Simulation summary

| crystal | space group | method | result |
|---|---|---|---|
| SnSb2Te4 | R-3m | r²SCAN+rVV10 | me* (∥ ab) 0.12 m_0; effective electron mass in the c direction 0.47 m_0 |
| CaFe2O10As2 | C2/m | r²SCAN+U | electron effective mass along b 2.9 m_0; me* at 8° from the (100) plane normal 47 m_0 |
| TcTlCsCl6 | P-31c | r²SCAN+rVV10 | me* (∥ ab) 13 m_0; effective electron mass in the c direction 17 m_0 |
| Mn4CuO8 | C2/m | r²SCAN+U | electron mass 4° off the c-axis 1.2 m_0; electron effective mass along b 4.6 m_0; me* at 4° from the (100) plane normal 11 m_0 |
| C13H18N2O6 | P-1 | r²SCAN+rVV10 | me* at 2° from b 1.6 m_0 |
| MgSeO4 | Cmcm | r2SCAN meta-GGA | electron m* (∥ a) 0.40 m_0; electron effective mass along b 0.60 m_0; effective electron mass in the c direction 0.65 m_0 |
| MnSeO3 | P2_1/c | r²SCAN+U | me* at 3° from a 3.2 m_0; electron effective mass along b 4.0 m_0; electron m* at 3° relative to the a–b plane normal 4.5 m_0 |
| Al3TmC3 | P6_3/mmc | r2SCAN meta-GGA | me* (∥ ab) 0.26 m_0; effective electron mass in the c direction 0.60 m_0 |